[r2SCAN on r2SCAN+rVV10 geometries] free-standing HfO2 slab (parent phase: monoclinic P21/c, orientation: (001), cation layers: 6), unpassivated slab, 2×1 in-plane supercell, 2 Al in place of Hf and 1 missing O per 53 Å², dopants in the second cation plane (remark: not checked against measurements): Al solution energy referenced to α-Al2O3 and m-HfO2 = 0.760 eV per Al, doping-induced shift of the dopant-side vacuum level relative to the far-side vacuum level = 0.59 eV